DFT results

| formula | system | theory | remark | result |
|---|---|---|---|---|
| the gas-phase dissociation MoCl5(NiPr2) → MoCl5 + NiPr2 | - | B2GP-PLYP-D3(BJ)//ωB97X-D3(BJ) | not checked against measurements | bond dissociation energy at 0 K 1.18 eV |
| elementary step Si$_2$H$_6$(ads) + I(ads) → SiH$_3$SiH$_2$(ads) + HI(ads) on Si-terminated Mo$_3$Si(110) at a precoverage of 5.9 I nm⁻² | surface cell area 1.35 nm² | optB88-vdW//rev-vdW-DF2 | the same calculation in rev-vdW-DF2 missed its lab check on clean surfaces' barriers; the barrier may be too high, as the path starts above the reactants' lowest state; the layer rearranges into a higher form than its reference, and a lower one may exist | transition-state energy relative to the separately adsorbed products 1.22 eV |